Simulation summary

crystal & space group & functional & net spin moment [μB/atom] \\
\hline
BaAu$_{3}$GaS$_{4}$ & Pnna & r²SCAN & 0.00 \\
Ba$_{2}$Fe$_{3}$O$_{7}$ & Cmc2$_{1}$ & r²SCAN & 0.00 \\
Cs2ReF6 & P-3m1 & r²SCAN & 0.00 \\
Au$_{2}$TiSi & P4/nmm & r²SCAN & 0.00 \\
RhOF & Pmn2$_{1}$ & r²SCAN+U & 0.00 \\
Ti$_{3}$Fe$_{3}$GaGe$_{2}$ & P-62m & r²SCAN & 0.00 \\
Cu$_{4}$GeO$_{4}$ & Immm & r²SCAN & 0.00 \\
Ru$_{2}$O$_{5}$ & C2/c & r²SCAN+U & 0.00 \\